Simulation summary

A neutral P vacancy in Ca3PI3 (Pm-3m) (28-atom cell, from the pure elements) was studied in GGA-PBE, where its formation energy E$_f$ equals 3.17 eV.

A neutral Al vacancy (next to 8 Al and 4 Co) in CoAl5 (P2/m) (36-atom cell, Al-rich) was studied in DFT-LDA (remark: doubtful: it includes the strain energy of another functional's geometry), where its formation energy E$_f$ equals 0.78 eV.

A neutral C vacancy defect (site 2 of 2) in tin carbide (SnC) (P6$_3$mc, #186) (32-atom cell, C-rich) was studied in vdW-DF-cx (remark: doubtful: it includes the strain energy of another functional's geometry), where its formation energy E$_f$ equals 0.13 eV.

Within r²SCAN, neutral Ta on the Cu site in Ba2 Cu2 La1 O8 Ta1 (P4/mmm, #123) (28-atom cell, from the pure elements) (remark: doubtful: it includes the strain energy of another functional's geometry) is found to have a formation energy E$_f$ of -3.89 eV.